| Compound | Case | Functional | Remark | Free surface segregation energy E_seg (bulk Mo interstitial reference, most stable site on either fracture surface, exothermic negative) [eV] |
|---|---|---|---|---|
| N at the Σ13 (431)[-111] symmetric tilt grain boundary in bcc Mo | 1 solute atom per 1.01 nm² | r2SCAN meta-GGA | not checked against measurements | -2.60 |